Task: estimate the MACE-MPA-0 (machine-learned potential) result for PtAg (R-3m, #166) (on the lattice of PtCu).
Answer: lowest optical phonon at the zone centre (negative if imaginary) 119.9 cm⁻¹

Task: estimate the GGA-PBEsol result for antifluorite dipotassium sulfide (+2% uniaxial strain along [111]).
Answer: energy relative to the unstrained cell 0.890 meV/atom and uniaxial stress, positive in tension 0.457 GPa